Compound  Case  Method  Remark  Electric field across the film thickness (negative when opposing the polarisation) [MV/cm]
short-circuited Pt(111)/wurtzite Al0.67Sc0.33N(0001)/Pt(111) capacitor  8 cation planes thick, ordered alloy with zigzag chains of the rarer cation, fcc Pt strained to fit the film, abrupt single-domain model, with Si in place of all the outermost cations at its top interface, polarized toward the top interface  PBEsol on r2SCAN+rVV10 geometries  not checked against measurements; an electrode reconstructed  3.9
shorted parallel-plate capacitor made of (0001)-oriented WZ Al0.75Y0.25N and (111)-oriented, silicon-terminated CoSi2 electrodes  8 cation planes thick, ordered alloy with zigzag chains of the rarer cation, fluorite-type CoSi2 strained to fit the film, abrupt single-domain model  r2SCAN+rVV10  not checked against measurements; an electrode reconstructed  3.2
a shorted capacitor of wurtzite Al0.67Sc0.33N (0001) between Ti-ended TiN(111) electrodes  8 cation planes thick, ordered alloy with zigzag chains of the rarer cation, rock-salt TiN strained to fit the film, abrupt single-domain model, with 1 N added for each outermost cation at its top interface, polarized away from the top interface  PBEsol on r2SCAN+rVV10 geometries  not checked against measurements; the electrode is strained by up to 5.6%; an electrode reconstructed  -2.6
a shorted capacitor of polar (Pca21) Hf0.5Zr0.5O2 (001) between W(110) electrodes  8 cation planes thick, ordered alloy, bcc W strained to fit the film, abrupt single-domain model, polarization counted from cubic fluorite, with 1 O removed for each outermost cation at its top interface, polarized away from the top interface  TASK on r2SCAN+rVV10 geometries  not checked against measurements  2.7
shorted parallel-plate capacitor made of (0001)-oriented WZ Al0.67Sc0.33N and (001)-oriented, rhodium-terminated RhAl electrodes  abrupt-interface single-domain slab with 8 cation planes, minority cations forming ordered zigzag chains, film lattice imposed in plane on CsCl-type RhAl  PBEsol on r2SCAN+rVV10 geometries  not checked against measurements; the electrode is strained by up to 5.3%  -4.9
shorted parallel-plate capacitor made of (0001)-oriented WZ Ga0.67Sc0.33N and (111)-oriented, nitrogen-terminated TiN electrodes  tFE = 8 cation layers, ordered alloy (minority-cation zigzag chains), B1-TiN strained to match the FE, single domain, abrupt electrode/FE interfaces  LDA on r2SCAN+rVV10 geometries  not checked against measurements  -3.0
a shorted capacitor of tetragonal (P4mm) PbTiO3 (001) between SrO-ended SrRuO3(001) electrodes  17 cation planes thick, ending in TiO2, cubic perovskite SrRuO3 strained to fit the film, abrupt single-domain model, with Zr in place of all the outermost cations at its top interface, polarized away from the top interface  TASK on r2SCAN+rVV10 geometries  not checked against measurements; sensitive to spin; carriers spilled into the film in r2SCAN+rVV10, so barriers and fields reflect a pinned band edge, not the interface  -4.8
a shorted capacitor of wurtzite AlN (0001) between Ti-ended TiC(111) electrodes  8 cation planes thick, rock-salt TiC strained to fit the film, abrupt single-domain model  self-consistent HSE06 on r2SCAN+rVV10 geometries  not checked against measurements; a hybrid is unreliable in the metal  5.2
shorted parallel-plate capacitor made of (0001)-oriented WZ GaN and (111)-oriented, carbon-terminated TaC electrodes  8 cation planes across the film, misfit taken up by straining the rock-salt TaC, single-domain configuration  PBEsol on r2SCAN+rVV10 geometries  not checked against measurements; an interface reacted  4.4
polar Pca2_1 Hf0.5Zr0.5O2(001) slab between the (110) faces of two molybdenum electrodes shorted together  8 cation planes thick, ordered alloy, bcc Mo strained to fit the film, abrupt single-domain model, polarization counted from cubic fluorite, with 1 O removed for each outermost cation at its top interface, polarized toward the top interface  r2SCAN+rVV10  not checked against measurements  -5.8
t-BaTiO3(001) (space group P4mm) between TiC(001) electrodes in short circuit  16 cation planes thick, ending in TiO2 below and BaO above, rock-salt TiC strained to fit the film, abrupt single-domain model, polarized toward the top interface  PBEsol on r2SCAN+rVV10 geometries  not checked against measurements; the electrode is strained by up to 8.2%; a band edge may be pinned at the Fermi level  -1.4
NbN/Hf0.5Zr0.5O2/NbN capacitor (polar Pca2_1 (001) film, (110) electrodes, short-circuited)  8 cation layers, ordered alloy, rock-salt NbN strained to match the film, abrupt interfaces, single domain, polarization referenced to cubic fluorite  TASK on r2SCAN+rVV10 geometries  not checked against measurements  -8.2